Computed values

1. a-Hf0.64Sr0.22Sc0.14O1.29N0.28: r2SCAN+rVV10 (remark: a learned potential made the glass; this method failed its lab check; its conductivities tend to be low) Allen-Feldman thermal conductivity (100 K) 0.384 W/(m K), Allen-Feldman thermal conductivity (150 K) 0.511 W/(m K), Allen-Feldman thermal conductivity (200 K) 0.605 W/(m K), Allen-Feldman thermal conductivity (250 K) 0.672 W/(m K), Allen-Feldman thermal conductivity (400 K) 0.778 W/(m K), Allen-Feldman thermal conductivity (500 K) 0.811 W/(m K)
2. amorphous La51Nb49 oxide: r2SCAN+rVV10 (remark: a learned potential made the glass; this method failed its lab check; its conductivities tend to be low) Allen-Feldman thermal conductivity (600 K) 0.822 W/(m K)
3. amorphous Si12Te49Se39: r2SCAN+rVV10 (remark: a learned potential made the glass; this method failed its lab check; its conductivities tend to be low) Allen-Feldman thermal conductivity (600 K) 0.129 W/(m K)
4. a-ZnO-In2O3-WO3 (molar ratio 78.4:13.6:8): r2SCAN+rVV10 (remark: a learned potential made the glass; this method failed its lab check; its conductivities tend to be low) Allen-Feldman thermal conductivity (100 K) 0.439 W/(m K), Allen-Feldman thermal conductivity (150 K) 0.558 W/(m K), Allen-Feldman thermal conductivity (200 K) 0.637 W/(m K), Allen-Feldman thermal conductivity (250 K) 0.690 W/(m K), Allen-Feldman thermal conductivity (400 K) 0.770 W/(m K), Allen-Feldman thermal conductivity (500 K) 0.793 W/(m K)
5. a-C26Si74 (2.487 g/cc): r2SCAN+rVV10 (remark: a learned potential made the glass; this method failed its lab check; its conductivities tend to be low) Allen-Feldman thermal conductivity (100 K) 0.408 W/(m K), Allen-Feldman thermal conductivity (150 K) 0.584 W/(m K), Allen-Feldman thermal conductivity (200 K) 0.694 W/(m K), Allen-Feldman thermal conductivity (250 K) 0.762 W/(m K), Allen-Feldman thermal conductivity (400 K) 0.855 W/(m K), Allen-Feldman thermal conductivity (500 K) 0.881 W/(m K)
6. a-Si0.61Al0.15Mg0.13Zr0.11O0.81N0.66: r2SCAN+rVV10 (remark: a learned potential made the glass; this method failed its lab check; its conductivities tend to be low) Allen-Feldman thermal conductivity (600 K) 1.33 W/(m K)
7. amorphous Sn40Ga36Al24 oxide: r2SCAN+rVV10 (remark: a learned potential made the glass; this method failed its lab check; its conductivities tend to be low) Allen-Feldman thermal conductivity (600 K) 1.01 W/(m K)
8. amorphous Si54B31P15 oxide: r2SCAN+rVV10 (remark: a learned potential made the glass; this method failed its lab check; its conductivities tend to be low) Allen-Feldman thermal conductivity (100 K) 0.373 W/(m K), Allen-Feldman thermal conductivity (150 K) 0.512 W/(m K), Allen-Feldman thermal conductivity (200 K) 0.614 W/(m K), Allen-Feldman thermal conductivity (250 K) 0.690 W/(m K), Allen-Feldman thermal conductivity (400 K) 0.835 W/(m K), Allen-Feldman thermal conductivity (500 K) 0.891 W/(m K)
9. a-Ta2O5-La2O3-ZnO (molar ratio 70.8:17.9:11.3): r2SCAN+rVV10 (remark: a learned potential made the glass; this method failed its lab check; its conductivities tend to be low) Allen-Feldman thermal conductivity (600 K) 0.772 W/(m K)
10. a-In2O3-ZnO-SnO2-Ga2O3 (molar ratio 42.2:32.6:19.3:5.9): r2SCAN+rVV10 (remark: a learned potential made the glass; this method failed its lab check; its conductivities tend to be low) Allen-Feldman thermal conductivity (100 K) 0.446 W/(m K), Allen-Feldman thermal conductivity (150 K) 0.582 W/(m K), Allen-Feldman thermal conductivity (200 K) 0.676 W/(m K), Allen-Feldman thermal conductivity (250 K) 0.739 W/(m K), Allen-Feldman thermal conductivity (400 K) 0.835 W/(m K), Allen-Feldman thermal conductivity (500 K) 0.863 W/(m K)
11. amorphous Hf50Si29La21 oxide: r2SCAN+rVV10 (remark: a learned potential made the glass; this method failed its lab check; its conductivities tend to be low) Allen-Feldman thermal conductivity (600 K) 0.782 W/(m K)
12. a-Ge50Se24As17Te9: r2SCAN+rVV10 (remark: a learned potential made the glass; this method failed its lab check; its conductivities tend to be low) Allen-Feldman thermal conductivity (600 K) 0.207 W/(m K)
13. amorphous Hf50Al39Si11 oxide: r2SCAN+rVV10 (remark: a learned potential made the glass; this method failed its lab check; its conductivities tend to be low) Allen-Feldman thermal conductivity (600 K) 0.996 W/(m K)
14. a-Te72Sb28: r2SCAN+rVV10 (remark: a learned potential made the glass; this method failed its lab check; its conductivities tend to be low) Allen-Feldman thermal conductivity (600 K) 0.159 W/(m K)
15. a-Te50S30P15Si5: r2SCAN+rVV10 (remark: a learned potential made the glass; the alloy has partly unmixed; this method failed its lab check; its conductivities tend to be low) Allen-Feldman thermal conductivity (600 K) 0.143 W/(m K)
16. a-SnO2-GeO2-In2O3 (molar ratio 57.1:33:9.9): r2SCAN+rVV10 (remark: a learned potential made the glass; this method failed its lab check; its conductivities tend to be low) Allen-Feldman thermal conductivity (600 K) 0.870 W/(m K)
17. amorphous Ga27Si19Sb8Te46: r2SCAN+rVV10 (remark: a learned potential made the glass; this method failed its lab check; its conductivities tend to be low) Allen-Feldman thermal conductivity (100 K) 0.145 W/(m K), Allen-Feldman thermal conductivity (150 K) 0.152 W/(m K), Allen-Feldman thermal conductivity (200 K) 0.155 W/(m K), Allen-Feldman thermal conductivity (250 K) 0.157 W/(m K), Allen-Feldman thermal conductivity (400 K) 0.158 W/(m K), Allen-Feldman thermal conductivity (500 K) 0.159 W/(m K)
18. amorphous TiO2-doped HfO2 (21 mol% TiO2): r2SCAN+rVV10 (remark: a learned potential made the glass; this method failed its lab check; its conductivities tend to be low) Allen-Feldman thermal conductivity (100 K) 0.399 W/(m K), Allen-Feldman thermal conductivity (150 K) 0.563 W/(m K), Allen-Feldman thermal conductivity (200 K) 0.690 W/(m K), Allen-Feldman thermal conductivity (250 K) 0.784 W/(m K), Allen-Feldman thermal conductivity (400 K) 0.938 W/(m K), Allen-Feldman thermal conductivity (500 K) 0.986 W/(m K)
19. a-HfO2-Al2O3-SiO2 (molar ratio 47:20.5:32.5): r2SCAN+rVV10 (remark: a learned potential made the glass; this method failed its lab check; its conductivities tend to be low) Allen-Feldman thermal conductivity (600 K) 0.947 W/(m K)
20. a-SiO2-MgO-Al2O3 (molar ratio 64.6:29.6:5.8): r2SCAN+rVV10 (remark: a learned potential made the glass; this method failed its lab check; its conductivities tend to be low) Allen-Feldman thermal conductivity (100 K) 0.472 W/(m K), Allen-Feldman thermal conductivity (150 K) 0.676 W/(m K), Allen-Feldman thermal conductivity (200 K) 0.818 W/(m K), Allen-Feldman thermal conductivity (250 K) 0.918 W/(m K), Allen-Feldman thermal conductivity (400 K) 1.09 W/(m K), Allen-Feldman thermal conductivity (500 K) 1.15 W/(m K)
21. amorphous TiO2-doped HfO2 (14 mol% TiO2): r2SCAN+rVV10 (remark: a learned potential made the glass; this method failed its lab check; its conductivities tend to be low) Allen-Feldman thermal conductivity (600 K) 1.04 W/(m K)
22. a-SiO2-Na2O (molar ratio 82.4:17.6): r2SCAN+rVV10 (remark: a learned potential made the glass; this method failed its lab check; its conductivities tend to be low) Allen-Feldman thermal conductivity (100 K) 0.437 W/(m K), Allen-Feldman thermal conductivity (150 K) 0.590 W/(m K), Allen-Feldman thermal conductivity (200 K) 0.694 W/(m K), Allen-Feldman thermal conductivity (250 K) 0.768 W/(m K), Allen-Feldman thermal conductivity (400 K) 0.899 W/(m K), Allen-Feldman thermal conductivity (500 K) 0.948 W/(m K)
23. a-SiO2-P2O5 (molar ratio 85.1:14.9): r2SCAN+rVV10 (remark: a learned potential made the glass; the cells have voids; this method failed its lab check; its conductivities tend to be low) Allen-Feldman thermal conductivity (100 K) 0.407 W/(m K), Allen-Feldman thermal conductivity (150 K) 0.565 W/(m K), Allen-Feldman thermal conductivity (200 K) 0.678 W/(m K), Allen-Feldman thermal conductivity (250 K) 0.760 W/(m K), Allen-Feldman thermal conductivity (400 K) 0.909 W/(m K), Allen-Feldman thermal conductivity (500 K) 0.964 W/(m K)
24. amorphous TiO2-doped SiO2 (11 mol% TiO2): r2SCAN+rVV10 (remark: a learned potential made the glass; this method failed its lab check; its conductivities tend to be low) Allen-Feldman thermal conductivity (600 K) 1.09 W/(m K)